First-principles data

Q: What does DFT-PBEsol give for AlInSe2 (I-42d) (under 0.5 GPa pressure)?
A: The effective mass of electrons is 0.30 m_e.

Task: estimate the MS-B86bl result for CoFe10Pt (P-1).
Answer: N(E) within ~0.4 eV of EF 0.573 states/eV per atom, DOS spin polarization near EF -28.85 % and maximum site-projected spin moment 2.760 μB

Q: What does HSE06+D3 give for C23H25NO4 (P-1)?
A: The a is 9.520 Å, the unit-cell edge length b is 10.30 Å, the c lattice constant is 11.02 Å, the density is 1.275 g cm⁻³, the mean nearest-neighbor separation is 1.146 Å and the shortest bond length from N to its first coordination sphere is 1.025 Å.

Task: estimate the DFT (r2SCAN) result for Mo2IrPt5 (Amm2) (-1% biaxial strain in the (001) plane).
Answer: first-shell Mo bond distance (max.) 2.792 Å and out-of-plane strain ε⊥ for the (001) orientation 0.920 %

Task: estimate the DFT-PBEsol result for AlO3Ti (R3m).
Answer: maximum site-projected spin moment 0.868 μB

Q: What does WC give for Al3Rh2 (P-3m1) (remark: doubtful: it includes the strain energy of another functional's geometry)?
A: The formation energy is -0.82 eV atom⁻¹.

Q: What does DFT-PBEsol give for Sn3Y5 (P63/mcm)?
A: The N(E) within ~0.4 eV of EF is 0.701 states/eV per atom.

Task: estimate the rVV10 result for C6H8N10O10 (P-1) (under 1.5 GPa pressure).
Answer: calculated lowest direct band-gap energy E_dir 2.107 eV